| compound | space group | case | method | remark | ΔH relative to the NaCl-type structure [meV/atom] |
|---|---|---|---|---|---|
| indium monoantimonide | P6_3/mmc, #194 | at 1 GPa | LDA (VWN) | doubtful: it includes the strain energy of another functional's geometry | 34.30 |